Y$_{4}$RhIn intermetallic in F$\bar{4}$3m, No. 216
functional: r²SCAN
electron count per formula unit in the interstitial region: 0.14

YMg$_{9}$Au$_{3}$ intermetallic in C2/m, No. 12
functional: r²SCAN
electron count per formula unit in the interstitial region: 0.29

Sc$_{2}$MgZr$_{4}$ intermetallic in Cmmm, No. 65
functional: r²SCAN
electron count per formula unit in the interstitial region: 0.07

HfTi$_{2}$ intermetallic in P$\bar{6}$2m, No. 189
functional: r²SCAN
electron count per formula unit in the interstitial region: 0.14

Zr$_{6}$RuPd intermetallic in I4/mmm, No. 139
functional: r²SCAN
electron count per formula unit in the interstitial region: 0.22

La$_{8}$CN$_{3}$ in C2/m, No. 12
functional: r2SCAN+rVV10
electron count per formula unit in the interstitial region: 0.22

scandium tin nitride Sc$_{9}$Sn$_{3}$N$_{2}$ in P$\bar{3}$m1, No. 164
functional: r²SCAN
electron count per formula unit in the interstitial region: 0.12

Ti$_{3}$RhZn$_{2}$ intermetallic in P4mm, No. 99
functional: r²SCAN
electron count per formula unit in the interstitial region: 0.20

La$_{12}$Ru$_{3}$In$_{2}$ intermetallic in I4/mmm, No. 139
functional: r²SCAN
electron count per formula unit in the interstitial region: 0.27

Zr$_{3}$RuCu intermetallic in Cmcm, No. 63
functional: r²SCAN
electron count per formula unit in the interstitial region: 0.17

CaPtAl$_{6}$ intermetallic in P4/mmm, No. 123
functional: r²SCAN
electron count per formula unit in the interstitial region: 0.57

yttrium gold oxide Y$_{3}$AuO in Cmcm, No. 63
functional: r²SCAN
electron count per formula unit in the interstitial region: 0.17